First-principles data

As substituting for the Ge atom at a dangling-bond site (three Ge back bonds) near the GeO2/Ge(001) interface (at a depth of 1.4 Å in the Ge from interface 2) was studied in HISS (remark: one site in one model; not checked against measurements), where its passivation reaction energy (negative if exothermic) exchanging atoms with grey As and Ge (Fermi level at mid-gap of Ge) equals -0.81 eV.